At the optB86b-vdW level, B2 Cr1 V1 (Amm2, no. 38) (P = 10 GPa) shows a D(E) averaged from about 0.2 eV below to about 0.2 eV above EF of 0.543 states/eV per atom and an avg. Fermi velocity vF of 3.537 10⁵ m/s.

According to BEEF-vdW, Ag2 Al1 Co3 (C2/m, no. 12) has a volume per atom of 14 Å^3/atom.

At the PET-MAD-S 1.6+D3(BJ) (machine-learned potential) level, Ge1 Li1 Ru1 Ta1 (F-43m, no. 216) shows a K0 of 190 GPa.

At the DFT-PBEsol level, MgSc2Se (R-3m) shows a volume per atom of 22 Å^3/atom.

At the DFT-r2SCAN level, Ag2 Ga1 In1 Se4 (I-42m, no. 121) shows a frequency of the lowest Γ-point optical mode (negative values denote imaginary frequencies) of 33.82 cm-1.

At the vdW-DF2 level, Cu3 Ni2 Zr1 (Cmmm, no. 65) shows a D(E) averaged from about 0.4 eV below to about 0.4 eV above EF of 0.697 states/eV per atom.

At the optB88-vdW level, Y2TeSe (P4mm) shows a D(E) averaged from about 0.2 eV below to about 0.2 eV above EF of 0.492 states/eV per atom and an avg. Fermi velocity vF of 5.188 10⁵ m/s.

According to DFT-r2SCAN, cadmium indium sulfide (CdIn2S4) (I4/m, no. 87) has a calculated band gap of 1.8 eV. In experiments on CdIn2S4 (spinel, Fd-3m), the band gap is 2.2 eV (298 K, indirect).

At the r²SCAN+rVV10 level, Co3 Ir1 Nb2 (R-3m, no. 166) shows an enthalpy of formation of -0.1 eV per atom.

At the DFT-PBEsol level, ordered W0.75Mo0.25N (P3m1, no. 156) shows an enthalpy of formation of -0.2 eV per atom.

At the MACE-MPA-0 (machine-learned potential) level, Ti2 V1 W3 (P4/mmm, no. 123) shows a K0 of 180 GPa.

At the PET-MAD-S 1.6 (machine-learned potential) level, Pb1 Si3 (P-6m2, no. 187) (remark: without LO-TO splitting) shows an ω_max(Γ) of 467 cm-1.